DFT-r2SCAN run on C in Fd-3m, substitutional In solute on the C site at a coherent (111) twin boundary, net charge 0, dopant plus its carrier, as at high doping levels finished: magnetic moment of the indium atom on the lattice site closest to the fault = 0.13 μ_B, magnetic moment of the indium atom at a site remote from the fault plane = 0.13 μ_B